When C10H14Cl2F5N3Ti (space group C2/c) is calculated with r2SCAN+rVV10, the Cl NQCC (absolute value) is 13.0 MHz and the highest nuclear quadrupole resonance frequency of chlorine is 6.56 MHz.

When K2LiBO3 (space group C2) is calculated with r²SCAN, the B NQCC (absolute value) is 2.54 MHz and the highest nuclear quadrupole resonance frequency of boron is 1.28 MHz.

We ran r2SCAN+U on CaLaCoO4 (space group I4mm) and found that its La NQCC (absolute value) is 54.4 MHz, its highest nuclear quadrupole resonance frequency of lanthanum is 11.6 MHz, its principal component of the electric field gradient at the cobalt site is 0.27 ×10²¹ V/m², its EFG asymmetry parameter η at the Co site is 0.00, its Co NQCC (absolute value) is 2.76 MHz and its highest nuclear quadrupole resonance frequency of cobalt is 0.592 MHz.

When LiHgInF6 (space group P4_2nm) is calculated with r²SCAN, the In NQCC (absolute value) is 89.1 MHz and the highest nuclear quadrupole resonance frequency of indium is 14.5 MHz.

When BiInBr4 (space group C2/c) is calculated with r2SCAN+rVV10, the In NQCC (absolute value) is 60.8 MHz and the highest nuclear quadrupole resonance frequency of indium is 9.81 MHz.

We ran r²SCAN on TiZn2Ga (space group P4/mmm) and found that its Zn NQCC (absolute value) is 13.2 MHz, its highest nuclear quadrupole resonance frequency of zinc is 3.92 MHz, its principal component of the electric field gradient at the gallium site is 8.51 ×10²¹ V/m², its EFG asymmetry parameter η at the Ga site is 0.00, its Ga NQCC (absolute value) is 35.2 MHz and its highest nuclear quadrupole resonance frequency of gallium is 17.6 MHz.

When BaSr2Al9 (space group R-3m) is calculated with r²SCAN, the Sr NQCC (absolute value) is 4.20 MHz and the highest nuclear quadrupole resonance frequency of strontium is 0.699 MHz.

We ran r2SCAN+rVV10 on Sr2Ag4BiSb3 (space group P-4m2) and found that its Bi NQCC (absolute value) is 608 MHz and its highest nuclear quadrupole resonance frequency of bismuth is 101 MHz.

We ran r²SCAN on columbite MgNb2O6 and found that its Nb NQCC (absolute value) is 58.7 MHz and its highest nuclear quadrupole resonance frequency of niobium is 9.73 MHz.

When SrMgSn (space group Pnma) is calculated with r²SCAN, the Mg NQCC (absolute value) is 2.45 MHz, the highest nuclear quadrupole resonance frequency of magnesium is 0.731 MHz, the principal component of the electric field gradient at the tin site is 7.52 ×10²¹ V/m² and the EFG asymmetry parameter η at the Sn site is 0.47.

When ZnGaAl2 (space group P6_3/mmc) is calculated with r²SCAN, the Ga NQCC (absolute value) is 15.0 MHz, the highest nuclear quadrupole resonance frequency of gallium is 7.48 MHz, the principal component of the electric field gradient at the aluminum site is 0.48 ×10²¹ V/m², the EFG asymmetry parameter η at the Al site is 0.00, the Al NQCC (absolute value) is 1.72 MHz and the highest nuclear quadrupole resonance frequency of aluminum is 0.515 MHz.

When EuMnRhGe2 (space group I-4m2) is calculated with r²SCAN, the Mn NQCC (absolute value) is 7.31 MHz, the highest nuclear quadrupole resonance frequency of manganese is 2.11 MHz, the principal component of the electric field gradient at the rhodium site is -0.70 ×10²¹ V/m², the EFG asymmetry parameter η at the Rh site is 0.81, the principal component of the electric field gradient at the germanium site is 7.31 ×10²¹ V/m² and the EFG asymmetry parameter η at the Ge site is 0.68.

When KCaMnCl6 (space group C2/c) is calculated with r2SCAN+U+rVV10, the Ca NQCC (absolute value) is 1.90 MHz, the highest nuclear quadrupole resonance frequency of calcium is 0.404 MHz, the principal component of the electric field gradient at the manganese site is -5.00 ×10²¹ V/m², the EFG asymmetry parameter η at the Mn site is 0.07, the Mn NQCC (absolute value) is 39.9 MHz and the highest nuclear quadrupole resonance frequency of manganese is 12.0 MHz.

We ran r²SCAN on GeB2S4 (space group Cccm) and found that its B NQCC (absolute value) is 0.056 MHz and its highest nuclear quadrupole resonance frequency of boron is 0.031 MHz.

We ran r²SCAN on Ba4HfTi3O12 (space group I4mm) and found that its Hf NQCC (absolute value) is 410 MHz and its highest nuclear quadrupole resonance frequency of hafnium is 87.8 MHz.

When ErMo(CN)8·4H2O (space group P4/nmm) is calculated with r2SCAN+rVV10, the O NQCC (absolute value) is 8.60 MHz, the highest nuclear quadrupole resonance frequency of oxygen is 2.39 MHz, the principal component of the electric field gradient at the hydrogen site is 3.53 ×10²¹ V/m², the EFG asymmetry parameter η at the H site is 0.14, the H NQCC (absolute value) is 0.244 MHz and the highest nuclear quadrupole resonance frequency of hydrogen is 0.191 MHz.